Calculated properties

| Compound | Space group | Method | Result | lab value |
|---|---|---|---|---|
| CuC6O4N8H4 | P-1 | r2SCAN+rVV10 | elastic stiffness C45 -0.2 GPa; elastic stiffness C46 -1.9 GPa; elastic stiffness C56 -1.2 GPa | - |
| Zn2Au4Ag5 | P2/m | r2SCAN meta-GGA | Ag 4d PDOS at EF (states/eV/Ag atom) 0.037; Au 5d PDOS at EF (states/eV/Au atom) 0.068; Zn 3d PDOS at EF (states/eV/Zn atom) 0.005 | - |
| MnAs2Te4 | C2/m | r2SCAN+rVV10 | shear modulus 14.3 GPa; Young's modulus (Y) 36.8 GPa; Poisson's ratio 0.29; theoretical density 5.98 g/cm^3; K 27.1 GPa; universal anisotropy 4.3 | - |
| Rb2NiPd2S4 | Fmmm | r2SCAN with spin–orbit coupling | valence-band spin splitting 0.00 meV; valence-band linear Rashba/Dresselhaus spin-splitting coefficient 0.00 eV Å; conduction band spin-splitting energy 0.00 meV; conduction-band spin-splitting coefficient α 0.00 eV Å | - |
| Zn2P2S6 | P-1 | r2SCAN+rVV10 shifted to the HSE06 gap | refractive index at 589 nm nearly normal to the ab plane 2.29; n (λ = 589 nm, E at 38° to b) 2.59; index of refraction at 14° to the a-axis for a wavelength of 589 nm 2.65 | - |
| KDy(C2O4)(SO4)·H2O | P21/c | r2SCAN+rVV10 | elastic stiffness C44 45.4 GPa; elastic stiffness C55 27.4 GPa; elastic stiffness C66 31.6 GPa; elastic stiffness C15 -7.1 GPa; elastic stiffness C25 4.7 GPa; elastic stiffness C35 0.3 GPa | - |
| K2Ba2NpO6 | C2/m | r2SCAN meta-GGA | calculated bandgap energy 2.19 eV | - |
| RaSb | P-62m | r2SCAN+rVV10 | calculated bandgap energy 0.41 eV | - |
| Ni2In-type InCu2 | - | r2SCAN meta-GGA | occupation n_3d per Cu atom 9.8; centre of gravity of the occupied Cu 3d states with respect to the Fermi energy -3.51 eV; occupation n_5s per In atom 1.3; centre of gravity of the occupied In 5s states with respect to the Fermi energy -6.53 eV; occupation n_5p per In atom 2.7; centre of gravity of the occupied In 5p states with respect to the Fermi energy -3.85 eV | - |
| tetragonal NiMo2B2 | - | r2SCAN meta-GGA | occupation n_4d per Mo atom 5.2; centre of gravity of the occupied Mo 4d states with respect to the Fermi energy -3.61 eV; occupation n_3d per Ni atom 8.7; centre of gravity of the occupied Ni 3d states with respect to the Fermi energy -2.65 eV; occupation n_2p per B atom 2.5; centre of gravity of the occupied B 2p states with respect to the Fermi energy -4.88 eV | - |
| β-MgCl2 | P-3m1 | GW (G0W0@r2SCAN) | calculated Eg^dir 8.74 eV; Z factor at the valence band edge 0.82; CBM quasiparticle weight Z 0.86 | MgCl2 (R-3m): band gap = 9.2 eV |
| Ti4CdCu3O12 | Im-3 | r2SCAN meta-GGA | ΔE_hull 32 meV/atom; crystal binding energy relative to isolated atoms 5.61 eV per atom; theoretical density 5.66 g/cm^3 | - |
| Zn2Ca2LiP3 | P63/mmc | r2SCAN meta-GGA | Eg (r2SCAN, no SOC) 1.14 eV | - |
| FeHfSi2 | Immm | r2SCAN meta-GGA | V/N 14.0 A^3/atom | - |
| fairfieldite (Ca2Mn(PO4)2·2H2O) | - | r2SCAN+U | rate of change of the band gap with pressure 20.0 meV/GPa; calculated band gap volume deformation potential -1.68 eV; calculated logarithmic volume derivative of the minimum direct bandgap -1.59 eV; log-log slope of magnetic moment versus volume 0.01; K 84.0 GPa | - |
| Hf6Rh5Pd | Immm | r2SCAN meta-GGA | DOS at EF with SOC 0.66 per eV per atom | - |